Relaxed structures from a DFT study of an O vacancy holding one H in amorphous In-Si oxide (In:Si = 14:1)

They can include metastable forms and reference structures, such as a clean host or a free molecule. Learned potentials proposed many of the starting structures, and made any amorphous part.

A periodic cell (HIn56O91Si4, charge +1), relaxed in r2SCAN:
152
Lattice="12.6699 0 0 0 12.6699 0 0 0 12.6699" pbc="T T T"
In 10.787 3.916 0.188
In 2.837 7.759 0.156
In 0.228 0.863 0.317
In 4.953 4.548 0.367
O 10.885 1.839 0.47
O 12.564 4.875 0.69
O 8.268 7.031 0.698
O 3.249 9.953 0.713
In 8.09 9.073 0.774
O 12.392 10.001 0.881
O 6.882 4.307 1.025
O 7.889 1.832 1.071
O 3.85 6.136 1.13
In 10.695 11.262 1.286
O 4.739 2.704 1.395
O 1.392 2.34 1.627
In 12.214 8.1 1.734
In 5.034 9.78 1.805
In 1.436 10.819 1.816
O 1.602 7.611 1.875
O 9.766 4.202 2.047
In 8.023 5.479 2.13
O 12.526 12.389 2.131
In 9.773 1.802 2.324
O 9.721 9.529 2.266
In 6.547 2.58 2.476
O 6.988 9.486 2.541
O 9.502 12.382 2.532
O 2.641 0.206 2.665
In 3.3 2.254 2.743
O 11.099 6.765 2.818
O 5.025 11.6 2.796
In 3.022 6.404 2.986
O 4.515 8.101 3.123
In 11.453 4.751 3.312
In 0.425 1.26 3.435
O 11.506 2.59 3.442
O 2.684 10.52 3.507
Si 3.625 11.892 3.489
O 3.459 4.368 3.626
In 8.377 10.85 3.558
O 8.001 6.774 3.673
In 9.694 7.957 3.735
O 12.63 9.201 3.675
O 6.87 4.25 3.786
O 8.385 1.999 3.893
O 5.191 1.884 3.983
O 0.607 5.554 4.055
In 6.484 8.068 4.194
O 1.992 2.116 4.63
In 3.408 9.032 4.777
O 7.348 12.127 4.776
O 8.294 9.156 4.914
In 5.164 3.786 5.013
In 1.831 4.202 5.036
In 0.358 7.523 5
In 8.59 3.738 5.051
O 10.201 5.03 5.088
O 2.641 7.08 5.056
In 12.192 10.658 5.117
O 3.78 12.331 5.055
O 0.358 12.537 5.096
O 10.086 11.357 5.189
O 5.382 9.466 5.277
In 9.002 0.554 5.447
O 10.825 8.098 5.478
In 5.713 0.382 5.587
O 5.749 6.542 5.749
O 1.448 9.479 5.91
In 2.069 0.349 6.094
O 9.827 2.315 6.18
O 3.55 4.577 6.331
O 6.953 4.184 6.418
In 9.593 9.654 6.515
O 4.989 2.192 6.611
O 0.647 3.843 6.699
In 10.397 6.314 6.732
Si 6.724 5.76 6.853
In 3.917 6.62 6.959
O 12.566 6.848 6.967
O 7.587 0.872 7.065
In 11.56 2.807 7.054
O 8.145 6.498 7.078
O 3.604 8.812 7.248
In 5.926 9.693 7.206
O 11.614 10.318 7.201
Si 2.231 9.746 7.328
O 2.56 11.316 7.421
O 5.513 11.703 7.394
In 3.358 3.103 7.791
O 8.015 10.148 7.762
O 2.599 1.199 7.884
O 12.298 1.203 8.131
In 6.489 2.388 8.068
O 10.995 4.624 8.123
O 10.023 7.991 8.079
O 5.762 5.775 8.157
In 0.616 5.284 8.284
In 12.009 8.501 8.496
O 2.719 6.234 8.633
O 1.348 9.249 8.593
In 11.685 11.871 8.627
In 7.411 12.122 8.598
O 6.125 8.437 8.85
In 3.997 12.326 8.771
In 8.099 7.77 8.915
O 7.845 3.501 9.069
O 1.819 3.683 9.215
O 4.771 3.406 9.314
O 5.806 0.819 9.377
O 9.707 12.214 9.434
O 0.163 6.868 9.623
In 1.217 1.431 9.666
In 9.661 4.201 9.732
In 2.228 7.887 9.895
O 0.583 12.046 9.931
H 10.601 2.341 9.992
In 6.521 4.805 10.015
O 11.369 9.915 10.001
O 8.357 5.96 10.067
O 4.081 10.727 10.138
In 3.348 4.902 10.296
O 7.214 10.942 10.301
O 3.09 0.677 10.486
In 5.544 9.323 10.646
In 9.383 10.421 10.571
O 8.596 8.539 10.873
In 10.232 0.953 11.11
In 4.734 1.839 11.068
O 3.927 8.047 11.056
O 10.85 5.233 11.172
O 5.119 5.593 11.205
O 8.15 0.99 11.422
In 0.195 10.523 11.418
O 0.489 2.271 11.471
O 6.394 2.968 11.577
O 1.933 5.813 11.635
O 1.174 8.594 11.586
In 12.619 6.465 11.685
In 9.462 6.81 11.713
O 8.973 3.468 11.793
O 3.41 3.424 11.86
In 3.461 11.645 11.907
In 7.011 11.947 12.132
O 11.352 12.108 12.061
Si 7.787 2.432 12.21
O 5.164 0.115 12.351
O 11.194 7.636 12.577
O 6.177 9.832 12.623
O 8.866 10.899 12.624
O 1.528 11.87 12.601
In 1.515 3.745 12.665

A periodic cell (HIn56O91Si4, charge +1), relaxed in HSE06:
152
Lattice="12.6699 0 0 0 12.6699 0 0 0 12.6699" pbc="T T T"
In 2.831 7.763 0.134
In 10.791 3.919 0.195
In 0.207 0.838 0.321
In 4.937 4.574 0.358
O 10.883 1.848 0.478
O 12.627 4.827 0.544
O 8.293 7.057 0.684
O 3.26 9.97 0.711
In 8.084 9.084 0.791
O 12.412 10.001 0.919
O 7.883 1.887 1.109
O 6.843 4.358 1.057
O 3.87 6.171 1.12
In 10.701 11.246 1.295
O 4.703 2.76 1.419
O 1.387 2.307 1.625
In 12.245 8.086 1.744
In 5.036 9.781 1.792
In 1.464 10.853 1.794
O 1.616 7.585 1.866
O 9.783 4.246 2.034
In 8.04 5.504 2.109
O 12.541 12.394 2.135
In 9.761 1.795 2.327
O 9.71 9.542 2.27
In 6.518 2.634 2.472
O 6.983 9.514 2.534
O 9.511 12.378 2.52
O 2.667 0.202 2.654
In 3.287 2.254 2.758
O 11.103 6.768 2.823
O 5.026 11.578 2.805
In 3.061 6.419 2.975
O 4.527 8.12 3.123
In 0.402 1.267 3.439
O 11.493 2.597 3.418
In 11.389 4.757 3.395
O 2.676 10.522 3.507
Si 3.629 11.884 3.486
O 3.432 4.387 3.64
O 7.993 6.816 3.623
In 8.375 10.869 3.559
In 9.702 7.971 3.727
O 12.591 9.163 3.728
O 6.868 4.246 3.817
O 8.408 2.002 3.909
O 5.182 1.905 3.98
O 0.543 5.53 4.116
In 6.491 8.09 4.184
O 1.969 2.116 4.614
In 3.407 9.031 4.775
O 7.354 12.156 4.77
O 8.298 9.177 4.892
In 5.154 3.792 5.018
In 1.812 4.194 5.041
O 2.637 7.084 5.03
In 0.346 7.506 5.015
O 3.788 12.338 5.046
In 8.565 3.714 5.084
O 10.135 5.036 5.114
In 12.198 10.654 5.135
O 0.376 12.522 5.087
O 10.096 11.368 5.199
O 5.378 9.437 5.293
In 9.011 0.556 5.459
O 10.778 8.071 5.493
In 5.718 0.394 5.574
O 5.74 6.533 5.752
O 1.462 9.477 5.911
In 2.078 0.319 6.082
O 9.852 2.305 6.179
O 3.537 4.555 6.332
O 6.945 4.19 6.437
In 9.592 9.651 6.501
O 5.012 2.189 6.612
O 0.61 3.847 6.699
In 10.379 6.315 6.75
Si 6.71 5.764 6.862
In 3.904 6.612 6.939
O 12.543 6.846 6.968
O 7.608 0.874 7.08
In 11.546 2.799 7.115
O 8.128 6.501 7.094
O 3.609 8.792 7.234
In 5.947 9.704 7.197
O 11.608 10.319 7.208
Si 2.24 9.723 7.331
O 2.569 11.294 7.429
O 5.516 11.708 7.38
O 8.017 10.193 7.71
In 3.368 3.085 7.793
O 2.601 1.188 7.856
In 6.5 2.379 8.072
O 10.961 4.615 8.14
O 10.016 7.996 8.082
O 12.286 1.191 8.161
O 5.75 5.786 8.163
In 0.625 5.287 8.265
In 12.002 8.499 8.505
O 2.709 6.228 8.603
O 1.357 9.2 8.582
In 11.681 11.856 8.645
In 7.41 12.114 8.582
O 6.168 8.474 8.849
In 4.01 12.321 8.758
In 8.108 7.75 8.928
O 7.83 3.505 9.082
O 1.828 3.68 9.197
O 4.774 3.393 9.31
O 5.817 0.816 9.365
O 9.728 12.214 9.463
O 0.132 6.847 9.611
In 1.224 1.387 9.654
In 9.637 4.211 9.753
In 2.21 7.839 9.914
O 0.584 12.019 9.928
H 10.611 2.337 10.031
In 6.513 4.814 10.005
O 11.371 9.914 10.008
O 8.341 5.962 10.09
O 4.121 10.761 10.147
In 3.342 4.897 10.274
O 7.239 10.945 10.284
O 3.111 0.685 10.458
In 5.535 9.322 10.636
In 9.392 10.425 10.579
O 8.645 8.538 10.844
In 4.752 1.837 11.046
O 3.922 8.08 11.044
In 10.223 0.948 11.129
O 10.814 5.236 11.187
O 5.105 5.572 11.185
In 0.199 10.516 11.421
O 8.155 0.978 11.48
O 0.511 2.201 11.458
O 1.987 5.939 11.543
O 6.393 2.959 11.603
O 1.181 8.631 11.572
In 12.631 6.421 11.663
In 9.49 6.837 11.715
O 3.404 3.435 11.845
O 8.97 3.46 11.808
In 3.465 11.657 11.895
In 7.001 11.926 12.105
O 11.347 12.101 12.08
Si 7.787 2.43 12.231
O 5.17 0.115 12.332
In 1.529 3.643 12.642
O 11.246 7.595 12.594
O 6.183 9.826 12.608
O 8.859 10.885 12.619
O 1.536 11.876 12.586

A periodic cell (In56O92Si4), relaxed in r2SCAN:
152
Lattice="12.6699 0 0 0 12.6699 0 0 0 12.6699" pbc="T T T"
In 10.975 3.804 0.025
O 8.646 10.892 0.117
In 2.768 7.707 0.197
In 0.394 1.066 0.287
O 10.959 1.698 0.263
In 1.737 4.067 0.281
In 4.98 4.452 0.358
O 8.237 7.028 0.638
O 3.161 10.053 0.726
O 12.56 4.982 0.775
In 7.971 9.047 0.817
O 7.934 1.791 0.973
O 6.875 4.303 1.04
O 12.386 10.024 1.036
O 3.363 5.628 1.107
In 10.61 11.263 1.308
O 4.771 2.615 1.402
O 1.488 2.441 1.706
In 12.21 8.082 1.757
In 4.944 9.84 1.831
In 1.422 10.982 1.802
O 9.821 4.142 1.858
O 1.602 7.586 1.91
O 12.508 12.526 1.942
In 8.121 5.444 2.056
In 9.793 1.798 2.203
O 9.656 9.53 2.305
In 6.6 2.547 2.452
O 2.617 0.174 2.623
O 6.888 9.504 2.571
O 9.543 12.405 2.617
O 11.003 6.737 2.705
In 3.348 2.223 2.814
In 2.914 6.273 3.036
O 4.43 8.001 3.009
O 4.954 11.583 2.967
In 11.459 4.748 3.183
O 11.51 2.594 3.274
In 0.407 1.262 3.409
O 7.933 6.781 3.55
O 2.62 10.49 3.498
In 8.333 10.836 3.586
Si 3.515 11.886 3.594
O 3.432 4.283 3.722
In 9.649 7.913 3.727
O 12.589 9.078 3.713
O 8.409 2.017 3.8
O 6.863 4.224 3.767
O 5.198 1.861 3.994
O 0.63 5.513 4.027
In 6.425 8.03 4.161
O 1.896 2.065 4.699
In 3.339 8.976 4.711
O 0.51 12.284 4.73
O 7.31 12.172 4.752
O 10.127 5.12 4.92
O 8.236 9.112 4.902
In 8.6 3.738 5.013
In 5.181 3.772 5.026
In 0.36 7.479 5.023
In 1.739 4.114 5.13
O 2.634 7.031 5.081
In 12.121 10.594 5.077
O 3.595 12.394 5.135
O 5.297 9.396 5.249
O 10.021 11.323 5.204
In 8.983 0.58 5.415
O 10.77 8.054 5.46
In 5.61 0.325 5.571
O 5.713 6.521 5.73
O 1.487 9.431 5.92
O 9.834 2.341 6.12
In 1.698 0.375 6.251
O 6.96 4.204 6.394
O 3.501 4.55 6.36
In 9.545 9.612 6.506
O 5.034 2.177 6.632
In 10.332 6.304 6.679
O 0.517 3.754 6.777
Si 6.707 5.767 6.845
O 12.581 6.858 6.948
In 3.892 6.595 6.971
O 7.617 0.814 7.099
O 8.101 6.55 7.069
O 11.625 10.25 7.129
In 5.814 9.631 7.208
O 12.435 0.747 7.292
O 3.624 8.822 7.304
Si 2.234 9.734 7.346
In 11.437 2.633 7.369
O 5.471 11.665 7.376
O 2.437 11.326 7.499
O 7.915 10.034 7.721
In 3.407 3.066 7.791
O 2.557 1.219 7.969
O 10.934 4.776 8.027
In 6.541 2.337 8.089
O 5.723 5.771 8.137
O 10.019 8.015 8.054
In 0.519 5.268 8.262
In 12.019 8.486 8.434
In 11.695 11.863 8.509
O 1.363 9.218 8.613
In 7.436 12.031 8.583
O 2.716 6.229 8.654
In 3.96 12.347 8.743
In 8.104 7.875 8.92
O 6.075 8.411 8.902
O 7.813 3.585 9.014
O 1.823 3.713 9.201
O 4.771 3.405 9.34
O 9.681 12.112 9.274
O 5.768 0.787 9.375
O 10.829 2.438 9.443
O 0.138 6.871 9.607
In 9.685 4.213 9.668
In 1.274 1.732 9.856
In 2.197 7.846 9.931
O 11.545 10.017 9.87
In 6.529 4.855 10.005
O 8.35 6.022 10.063
O 4.02 10.731 10.112
O 12.533 0.225 10.158
In 3.359 4.897 10.293
O 7.206 10.912 10.317
O 3.032 0.688 10.535
In 5.492 9.338 10.66
In 9.493 10.532 10.725
In 10.468 0.9 10.838
O 8.743 8.623 10.837
In 4.755 1.829 11.066
O 10.86 5.277 11.17
O 5.128 5.592 11.247
O 3.877 8.056 11.153
O 8.295 0.908 11.301
O 6.488 2.897 11.534
O 1.921 5.908 11.552
O 1.139 8.577 11.636
In 0.029 10.388 11.58
O 0.596 2.669 11.668
O 9.087 3.387 11.692
In 12.58 6.488 11.67
In 9.483 6.853 11.69
O 3.44 3.412 11.839
In 3.409 11.636 11.885
O 10.967 11.669 11.939
Si 7.914 2.329 12.077
In 6.991 11.977 12.105
O 5.13 0.093 12.339
O 1.388 11.884 12.43
O 11.21 7.767 12.53
O 6.056 9.776 12.643

A periodic cell (HIn56O91Si4, net moment 1 μB), relaxed in r2SCAN:
152
Lattice="12.6699 0 0 0 12.6699 0 0 0 12.6699" pbc="T T T"
O 6.085 9.83 0.021
In 10.892 3.764 0.06
In 1.597 3.785 0.18
In 2.96 7.67 0.223
O 8.638 11.032 0.164
In 5.067 4.51 0.335
O 10.838 1.752 0.469
O 12.514 4.922 0.745
O 8.318 7.155 0.66
O 3.23 10.127 0.699
O 7.9 1.721 0.883
In 7.985 9.169 0.893
O 7.013 4.317 0.97
O 4.031 6.104 1.184
O 12.46 9.954 1.258
O 4.87 2.684 1.37
In 10.677 11.253 1.462
In 1.461 11.133 1.648
O 12.532 12.603 1.711
O 9.787 4.153 1.924
O 1.723 7.477 1.929
In 12.367 8.005 1.898
In 4.961 9.984 1.862
O 1.601 2.824 1.996
In 8.146 5.534 2.046
In 9.837 1.799 2.296
In 6.69 2.608 2.403
O 9.646 9.584 2.366
O 2.631 0.257 2.528
O 10.948 6.731 2.618
O 6.902 9.694 2.635
O 9.576 12.413 2.744
In 3.442 2.308 2.778
In 3.178 6.373 3.037
In 0.483 1.349 3.148
O 4.493 8.186 3.09
O 4.949 11.703 3.099
In 11.472 4.755 3.186
O 11.528 2.619 3.418
O 2.596 10.54 3.415
O 7.919 6.886 3.526
Si 3.429 11.95 3.564
O 6.918 4.267 3.743
O 3.565 4.384 3.698
In 9.688 7.945 3.744
In 8.359 10.924 3.713
O 12.563 9.003 3.842
O 5.242 1.903 3.939
O 8.422 2.008 3.866
O 0.572 5.562 4.083
In 6.452 8.161 4.193
O 0.518 12.308 4.529
O 1.902 2.091 4.672
In 3.326 9.076 4.71
O 10.144 5.153 4.941
O 8.263 9.169 4.943
In 5.248 3.796 5.01
In 8.636 3.774 4.996
In 1.801 4.147 4.99
O 2.705 7.076 5.095
In 0.427 7.459 5.117
In 12.179 10.645 5.111
O 7.385 12.236 5.05
O 3.476 12.437 5.112
O 5.278 9.5 5.291
O 10.053 11.356 5.298
In 5.502 0.286 5.389
O 10.73 8.032 5.516
In 9.104 0.622 5.562
O 5.77 6.612 5.776
O 1.526 9.466 5.935
In 1.61 0.431 6.14
O 9.882 2.42 6.204
O 3.578 4.564 6.315
O 6.984 4.228 6.394
O 5.08 2.124 6.565
In 9.587 9.617 6.561
O 0.659 3.866 6.719
In 10.336 6.317 6.708
Si 6.744 5.8 6.861
In 3.914 6.606 6.955
O 12.593 6.881 7.028
O 12.342 0.606 7.126
O 8.146 6.54 7.13
In 11.67 2.656 7.194
O 11.673 10.217 7.157
In 5.744 9.606 7.253
O 5.459 11.7 7.308
O 3.619 8.848 7.374
Si 2.239 9.775 7.378
O 2.41 11.371 7.483
O 8.023 0.935 7.614
In 3.397 3.098 7.734
O 7.879 9.977 7.725
O 2.485 1.286 7.874
In 6.455 2.353 8.091
O 10.957 4.778 8.072
O 10.037 8.005 8.121
O 5.768 5.758 8.152
In 0.593 5.289 8.29
In 12.033 8.464 8.502
O 1.364 9.255 8.642
In 11.763 11.805 8.586
In 7.249 11.903 8.553
O 2.764 6.258 8.659
In 3.893 12.406 8.676
O 6.068 8.42 8.948
H 12.113 2.652 8.997
O 7.926 3.475 9.045
In 8.113 7.979 8.964
O 1.909 3.777 9.213
O 9.672 12.02 9.156
O 5.697 0.782 9.339
O 4.812 3.398 9.271
In 9.304 1.442 9.376
In 9.67 4.52 9.683
O 0.228 6.846 9.685
In 1.238 1.804 9.77
In 2.295 7.907 9.902
O 11.548 9.983 9.919
In 6.552 4.835 9.989
O 4.044 10.747 10.015
O 12.535 0.292 10.087
O 8.319 6.109 10.118
In 3.38 4.905 10.329
O 7.183 10.94 10.368
O 2.996 0.727 10.455
In 5.522 9.403 10.699
In 9.525 10.71 10.822
O 8.815 8.749 10.852
O 8.125 0.979 11.121
In 4.733 1.828 11.069
O 3.95 8.082 11.115
O 10.843 5.362 11.239
O 5.151 5.599 11.198
O 6.467 2.974 11.493
O 9.091 3.393 11.582
O 0.472 2.482 11.662
In 9.587 7.036 11.737
O 1.284 8.381 11.705
O 2.01 5.719 11.768
In 0.03 6.42 11.76
In 12.565 9.924 11.76
In 3.31 11.632 11.752
O 3.468 3.392 11.863
Si 7.895 2.361 12.029
O 11.092 11.481 12.092
In 12.367 0.573 12.241
O 1.278 11.633 12.207
In 6.951 12.045 12.151
O 5.048 0.086 12.307
O 11.396 7.913 12.484

A periodic cell (HIn56O91Si4, net moment 1 μB), relaxed in HSE06:
152
Lattice="12.6699 0 0 0 12.6699 0 0 0 12.6699" pbc="T T T"
O 6.09 9.814 0.014
In 10.85 3.827 0.097
O 8.647 11.015 0.126
In 1.6 3.744 0.162
In 2.952 7.482 0.157
In 5.089 4.473 0.304
O 10.905 1.818 0.5
O 8.344 7.183 0.639
O 12.545 4.909 0.654
O 3.259 10.286 0.74
O 7.936 1.764 0.9
In 7.985 9.184 0.893
O 7.018 4.331 0.983
O 4.073 6.049 1.187
O 12.5 9.948 1.263
O 4.89 2.679 1.369
In 10.717 11.24 1.471
In 1.483 11.169 1.618
O 12.554 12.61 1.727
O 1.762 7.429 1.898
In 12.419 7.993 1.895
In 4.968 10.004 1.857
O 1.617 2.817 1.991
O 9.8 4.206 1.956
In 8.143 5.571 2.017
In 9.856 1.793 2.295
In 6.699 2.623 2.403
O 9.649 9.599 2.35
O 2.617 0.277 2.574
O 6.906 9.721 2.622
O 10.997 6.744 2.66
O 9.593 12.409 2.718
In 3.457 2.312 2.759
In 3.241 6.385 3.029
O 4.514 8.204 3.074
In 0.488 1.362 3.162
O 4.904 11.672 3.168
In 11.447 4.764 3.26
O 11.525 2.621 3.473
O 7.947 6.904 3.511
O 2.526 10.56 3.46
Si 3.384 11.949 3.608
O 6.9 4.274 3.747
O 3.58 4.391 3.697
In 9.711 7.979 3.723
In 8.366 10.938 3.691
O 8.424 2.025 3.826
O 5.234 1.909 3.929
O 12.563 8.981 3.862
O 0.556 5.55 4.117
In 6.475 8.179 4.183
O 0.438 12.378 4.642
O 1.872 2.119 4.694
In 3.332 9.079 4.687
O 8.272 9.194 4.91
In 5.247 3.785 5.007
In 8.589 3.787 4.973
In 1.835 4.169 4.972
O 10.191 5.059 5.042
O 7.363 12.253 5.009
O 2.726 7.078 5.08
In 0.455 7.445 5.122
In 12.205 10.628 5.106
O 3.442 12.461 5.146
O 5.271 9.45 5.308
O 10.052 11.373 5.295
In 5.478 0.28 5.356
In 9.071 0.609 5.524
O 10.696 8.037 5.52
O 5.792 6.628 5.794
O 1.548 9.449 5.942
In 1.588 0.502 6.178
O 9.751 2.413 6.202
O 3.586 4.555 6.316
O 6.977 4.232 6.391
In 9.592 9.628 6.534
O 5.107 2.118 6.551
O 0.662 3.909 6.702
In 10.359 6.325 6.727
In 11.603 2.824 6.866
Si 6.755 5.799 6.865
In 3.925 6.601 6.944
O 12.568 6.889 7.024
O 8.171 6.513 7.14
O 11.682 10.29 7.167
O 12.354 0.895 7.264
In 5.744 9.574 7.256
O 5.47 11.667 7.298
O 3.626 8.837 7.406
Si 2.251 9.767 7.384
O 2.397 11.361 7.51
O 8.029 0.903 7.646
In 3.419 3.082 7.718
O 7.894 9.961 7.697
O 2.548 1.261 7.89
In 6.46 2.335 8.081
O 11.009 4.666 8.073
O 10.064 7.997 8.117
O 5.785 5.753 8.157
In 0.632 5.319 8.276
In 12.036 8.503 8.512
In 7.243 11.86 8.529
O 1.373 9.226 8.635
In 11.757 11.88 8.577
O 2.766 6.226 8.653
In 3.929 12.358 8.669
In 8.137 7.974 8.952
O 6.105 8.428 8.959
O 7.934 3.429 9.067
O 1.866 3.719 9.182
O 9.7 12.042 9.19
O 5.717 0.77 9.322
O 4.813 3.38 9.254
In 9.212 1.409 9.384
H 10.621 2.449 9.356
In 9.676 4.506 9.684
O 0.227 6.847 9.668
In 1.361 1.727 9.797
In 2.31 7.893 9.889
O 11.591 10.018 9.93
In 6.567 4.839 9.969
O 4.075 10.738 10.038
O 12.525 0.369 10.056
O 8.327 6.095 10.098
In 3.378 4.846 10.303
O 7.205 10.927 10.346
O 3.07 0.684 10.452
In 5.526 9.38 10.705
O 8.877 8.746 10.802
In 9.573 10.702 10.821
O 8.142 1.007 11.148
In 4.78 1.809 11.057
O 3.948 8.073 11.118
O 10.829 5.377 11.22
O 5.139 5.552 11.171
O 6.476 2.982 11.502
O 0.558 2.422 11.627
O 9.091 3.421 11.601
O 2.029 5.694 11.73
In 0.034 6.409 11.729
In 9.613 7.059 11.723
O 1.303 8.358 11.694
O 3.475 3.354 11.841
In 12.607 9.925 11.766
In 3.344 11.638 11.761
Si 7.906 2.393 12.053
O 11.117 11.487 12.111
In 6.973 12.022 12.109
In 12.369 0.582 12.235
O 1.282 11.65 12.17
O 5.101 0.091 12.293
O 11.428 7.893 12.495

A periodic cell (HIn56O91Si4, charge -1), relaxed in r2SCAN:
152
Lattice="12.6699 0 0 0 12.6699 0 0 0 12.6699" pbc="T T T"
O 6.087 9.803 0.024
In 10.851 3.768 0.07
In 1.58 3.773 0.187
In 2.957 7.646 0.217
O 8.636 11.026 0.169
In 5.054 4.484 0.336
O 10.824 1.748 0.463
O 8.327 7.133 0.65
O 3.226 10.131 0.701
O 12.495 4.906 0.75
O 7.861 1.684 0.89
In 7.989 9.15 0.879
O 6.983 4.3 0.993
O 4.034 6.095 1.191
O 12.463 9.943 1.251
O 4.848 2.663 1.388
In 10.675 11.238 1.455
In 1.463 11.127 1.649
O 12.531 12.594 1.708
O 9.772 4.149 1.949
O 1.724 7.477 1.928
In 12.366 7.994 1.888
In 4.966 9.981 1.85
O 1.593 2.824 2.008
In 8.126 5.525 2.044
In 9.824 1.788 2.298
In 6.674 2.589 2.415
O 9.65 9.569 2.361
O 2.627 0.255 2.534
O 10.954 6.726 2.621
O 6.91 9.693 2.627
O 9.583 12.401 2.736
In 3.431 2.308 2.804
In 3.181 6.379 3.042
In 0.478 1.343 3.146
O 4.493 8.193 3.091
O 4.95 11.702 3.075
In 11.471 4.749 3.189
O 11.524 2.612 3.401
O 2.598 10.541 3.422
O 7.912 6.894 3.51
Si 3.439 11.949 3.562
O 6.916 4.263 3.73
O 3.567 4.39 3.703
In 9.688 7.933 3.745
In 8.363 10.925 3.709
O 12.555 9.006 3.839
O 8.405 1.997 3.86
O 5.232 1.906 3.966
O 0.577 5.566 4.071
In 6.453 8.173 4.191
O 0.52 12.31 4.529
O 1.906 2.09 4.668
In 3.335 9.082 4.719
O 10.134 5.167 4.935
O 8.27 9.169 4.939
In 5.26 3.804 5.021
In 8.636 3.773 4.981
In 1.806 4.153 4.992
O 7.377 12.232 5.035
O 2.702 7.084 5.094
In 0.416 7.457 5.113
In 12.175 10.65 5.11
O 3.49 12.437 5.11
O 5.287 9.522 5.293
O 10.049 11.357 5.306
In 5.51 0.302 5.428
O 10.73 8.015 5.517
In 9.079 0.622 5.604
O 5.762 6.639 5.741
O 1.525 9.473 5.934
In 1.61 0.437 6.142
O 9.907 2.428 6.151
O 3.583 4.567 6.314
O 6.988 4.278 6.355
O 5.123 2.139 6.598
In 9.589 9.608 6.562
O 0.645 3.873 6.688
In 10.327 6.304 6.724
Si 6.737 5.834 6.834
In 3.913 6.614 6.955
O 12.603 6.877 7.027
O 12.334 0.588 7.124
O 8.131 6.589 7.109
In 11.655 2.652 7.214
O 11.678 10.203 7.151
In 5.76 9.621 7.259
O 5.482 11.712 7.327
O 3.625 8.864 7.36
Si 2.242 9.782 7.374
O 2.412 11.378 7.481
O 8.044 0.939 7.605
In 3.427 3.103 7.742
O 7.886 9.978 7.728
O 2.507 1.289 7.859
O 10.964 4.771 8.071
O 5.736 5.809 8.111
O 10.044 8.009 8.12
In 6.487 2.331 8.155
In 0.577 5.263 8.287
In 12.043 8.449 8.497
O 1.369 9.26 8.638
In 11.758 11.783 8.584
In 7.308 11.923 8.575
O 2.772 6.278 8.663
In 3.902 12.407 8.677
H 12.397 2.725 8.904
O 7.8 3.639 8.996
In 8.123 7.975 8.969
O 6.077 8.432 8.958
O 1.943 3.801 9.204
O 9.659 11.969 9.157
O 4.799 3.41 9.295
O 5.692 0.772 9.365
In 9.523 1.438 9.433
In 1.225 1.807 9.746
In 9.657 4.364 9.684
O 0.236 6.836 9.68
In 2.296 7.911 9.901
O 11.558 9.961 9.919
In 6.526 4.927 9.972
O 4.029 10.74 10.009
O 12.524 0.274 10.085
O 8.363 6.108 10.096
In 3.373 4.906 10.334
O 2.981 0.724 10.448
O 7.176 10.947 10.382
In 5.525 9.418 10.703
In 9.522 10.688 10.829
O 8.808 8.738 10.872
O 8.128 1.005 11.117
In 4.711 1.824 11.073
O 3.947 8.096 11.12
O 10.851 5.316 11.211
O 5.132 5.62 11.218
O 6.419 2.959 11.522
O 0.492 2.455 11.663
O 8.999 3.471 11.687
In 0.015 6.395 11.747
In 9.581 6.988 11.707
O 1.281 8.371 11.704
In 3.305 11.628 11.749
O 2.002 5.715 11.783
In 12.571 9.915 11.755
O 3.453 3.394 11.879
Si 7.855 2.365 12.044
O 11.092 11.469 12.088
In 12.362 0.568 12.235
O 1.274 11.626 12.207
In 6.973 12.088 12.15
O 5.042 0.069 12.305
O 11.388 7.886 12.476
